Calculated properties

PrYbS₃ (Cmcm, no. 63) | DFT (r2SCAN) | sizes of spin moments without the 4f moments of Pr (with spin-orbit coupling, Yb): 0.63 μB
PrYbSe₃ (Cmcm, no. 63) | r²SCAN+rVV10 | sizes of spin moments without the 4f moments of Pr (with spin-orbit coupling, Yb): 0.54 μB